First-principles data

We ran r²SCAN on Ra2Cu(PO4)2 in C2/m and found that its volume is 17.0 Å³ per atom.
We ran r2SCAN+rVV10 on Cs2Cu2TiS4 in P42/mcm and found that its electron mass (in the ab plane) is 0.73 m_e and its electron mass (along c) is 1.6 m_e.
When LiBiMnBr6 in P-31c is calculated with r2SCAN+U+rVV10, the net moment is 0.00 μB per atom.
When C20H20CuN10O8 in P-1 is calculated with r2SCAN+rVV10, the volume is 9.6 Å³ per atom.
When Pd5S2 in C2/c is calculated with r²SCAN, the unscreened plasma energy of free electrons is 2.64 eV, the least unscreened plasma energy over polarisations is 2.19 eV, the plasmonic quality −ε1/ε2 at 633 nm is 0.20, the sunlight absorbed by an opaque piece is 44 %, the daylight through a 10 nm film is 37 % and the mean interband ε2 from 800 to 2500 nm is 39.
We ran r2SCAN+rVV10 on Ca2In4Bi3 in C2/m and found that its mean Bader charge (Ca) is 1.35 e, its mean Bader charge (In) is -0.14 e and its mean Bader charge (Bi) is -0.71 e.
We ran r2SCAN+rVV10 on CsTl2TeSe in P2_1/m and found that its states at the Fermi level is 0.15 per eV per atom.
We ran r2SCAN+rVV10 shifted to the HSE06 gap on RbBaTaS4 in Pnma and found that its onset of direct absorption at 1 per μm is 3.42 eV, its theoretical onset above band gap is 0.04 eV, its onset of direct absorption at 10 per μm is 3.73 eV, its direct absorption at 589 nm is 0.00 per μm and its efficiency of an ideal solar cell 0.5 μm thick by direct absorption is 1.6 %.
When Mg2TeS in R3m is calculated with r2SCAN+rVV10, the shear modulus is 16.3 GPa, the Young's modulus is 43.8 GPa, the Poisson ratio is 0.34, the density is 3.14 g/cm³, the hydrostatic bulk modulus is 46.5 GPa and the universal anisotropy index is 1.3.
When KMnPO4 in P-1 is calculated with HSE06, the sizes of the largest moments within atomic spheres (Mn) is 4.14 μB.
When Fe2RhAu in P4/mmm is calculated with r²SCAN, the absorption of a small sphere in water (400 to 700 nm) is 13 μm²/μm³ and the absorption of a small sphere in water (700 to 1350 nm) is 4.7 μm²/μm³.
We ran r²SCAN on Pt4Sn in I4/m and found that its interband ε2 (0.5 eV) is 90, its interband ε2 (0.75 eV) is 49, its interband ε2 (1 eV) is 37, its interband ε2 (1.25 eV) is 29, its interband ε2 (1.5 eV) is 26 and its interband ε2 (2 eV) is 21.